According to DFT-LDA, In2AlGaP2As2 (space group Fmm2) has an energy of mixing from InGaPAs and InAlPAs in the Pmm2 structure of 0.952 meV/atom, a shear modulus (Hill average) of 38.01 GPa, a Young's modulus (Hill average) of 97.07 GPa, a Poisson's ratio (Hill average) of 0.277, a Vickers hardness (empirical estimate) of 5.740 GPa and a longitudinal speed of sound in a polycrystal of 5.090 km/s.